Formula & Symmetry & Case & Theory & Result \\
\hline
Y-Ni-Al compound Y$_3$NiAl$_3$ & P$\bar{1}$, #2 & $\mathrm{Ni_{i}}^{0}$, 28 atoms/cell & TASK & average DOS within approximately ±0.4 eV of the Fermi level 0.638 states/eV per atom \\
Ga$_3$Al$_2$As$_3$Sb$_2$ & Cm, #8 & - & HSE06 & minimum atomic pair distance r$_{min}$ 2.462 Å \\